DFT results

Within HSE06, a complex of a missing C atom and a missing C atom in 4H-silicon carbide in P6_3mc, no. 186 (4H polytype, charge -1, spin 1/2, on the quasi-cubic site of C and the quasi-cubic site of C, about C1 symmetry, nucleus: C with 4 Si at 1.88 Å, 1.88 Å from the atom with the most spin) is found to have an A(¹³C) principal value (smallest in magnitude) of 15.7 MHz, a ¹³C hyperfine tensor eigenvalue with the second-largest absolute value of 16.0 MHz, a largest-magnitude principal value of the ¹³C hyperfine tensor of 25.1 MHz and a core-polarization contribution to the ¹³C isotropic hyperfine coupling constant of -2.33 MHz.

F on C's site in C in Fd-3m (charge +2, spin 1/2, about C3v symmetry, nucleus: C with 4 C at 1.53 to 1.55 Å, 2.53 Å from the atom with the most spin, mean of 3 alike, the higher in isotropic coupling's size of 2 such) was studied in HSE06, where its A(¹³C) principal value (smallest in magnitude) equals 8.91 MHz, its ¹³C hyperfine tensor eigenvalue with the second-largest absolute value equals 9.91 MHz, its largest-magnitude principal value of the ¹³C hyperfine tensor equals 11.9 MHz and its core-polarization contribution to the ¹³C isotropic hyperfine coupling constant equals -0.23 MHz.

A C dopant on a Si site in beta-silicon nitride in P6_3/m, no. 176 (charge -1, spin 1/2, about C1 symmetry, nucleus: C with 3 N at 1.44 to 1.46 Å, part of the defect and with the most spin) was studied in HSE06 (remark: this charge is never the stable one), where its A(¹³C) principal value (smallest in magnitude) equals 109 MHz, its ¹³C hyperfine tensor eigenvalue with the second-largest absolute value equals 109 MHz, its largest-magnitude principal value of the ¹³C hyperfine tensor equals 342 MHz and its core-polarization contribution to the ¹³C isotropic hyperfine coupling constant equals -93.9 MHz.

A complex of a C dopant on an O site and a missing O atom in monoclinic hafnium dioxide (charge +1, spin 1/2, on the O site with 4 Hf at a mean 2.20 Å and the O site with 3 Hf at a mean 2.08 Å, about C1 symmetry, nucleus: C with 4 Hf at 2.12 to 2.37 Å, part of the defect and with the most spin) was studied in HSE06 (remark: this charge is never the stable one), where its A(¹³C) principal value (smallest in magnitude) equals -27.8 MHz, its ¹³C hyperfine tensor eigenvalue with the second-largest absolute value equals -30.0 MHz, its largest-magnitude principal value of the ¹³C hyperfine tensor equals 146 MHz and its core-polarization contribution to the ¹³C isotropic hyperfine coupling constant equals -68.3 MHz.

Within HSE06, a complex of a C dopant on an Al site and a N dopant on an O site in alpha-aluminium oxide in R-3c, no. 167 (charge +1, spin 1/2, about C1 symmetry, nucleus: C with 2 O at 1.31 Å and 1 N at 1.33 Å, part of the defect, 1.33 Å from the atom with the most spin) (remark: this charge is never the stable one) is found to have an A(¹³C) principal value (smallest in magnitude) of -21.8 MHz, a ¹³C hyperfine tensor eigenvalue with the second-largest absolute value of -26.9 MHz, a largest-magnitude principal value of the ¹³C hyperfine tensor of -29.6 MHz and a core-polarization contribution to the ¹³C isotropic hyperfine coupling constant of 0.59 MHz.

A complex of a C dopant on a Si site and Cu in an interstitial position in α-quartz silicon dioxide in P3_221, no. 154 (charge +2, spin 1/2, about C1 symmetry, nucleus: C with 3 O at 1.27 to 1.30 Å, part of the defect, 3.39 Å from the atom with the most spin) was studied in HSE06, where its A(¹³C) principal value (smallest in magnitude) equals -0.45 MHz, its ¹³C hyperfine tensor eigenvalue with the second-largest absolute value equals -0.60 MHz, its largest-magnitude principal value of the ¹³C hyperfine tensor equals 0.94 MHz and its core-polarization contribution to the ¹³C isotropic hyperfine coupling constant equals 0.01 MHz.

C on N's site next to a vacancy of N in wurtzite AlN in P63mc (charge -1, spin 1/2, about Cs symmetry, nucleus: C with 4 Al at 1.90 to 1.92 Å, part of the defect, 3.54 Å from the atom with the most spin) was studied in HSE06, where its A(¹³C) principal value (smallest in magnitude) equals -3.61 MHz, its ¹³C hyperfine tensor eigenvalue with the second-largest absolute value equals -3.87 MHz, its largest-magnitude principal value of the ¹³C hyperfine tensor equals -3.92 MHz and its core-polarization contribution to the ¹³C isotropic hyperfine coupling constant equals 0.36 MHz.